Simulation summary

## W on Ga's site with added H near the interface of amorphous SiO2 on β-Ga2O3(-201), 2.6 Å into the β-Ga2O3 from interface 1
HSE06 hybrid DFT results
remark: one site in one model; includes a wider rearrangement of the stack; not checked against measurements
binding energy (positive if bound) relative to interstitial H 5.2 Å into the β-Ga2O3 (Fermi level at the CBM of β-Ga2O3): 0.42 eV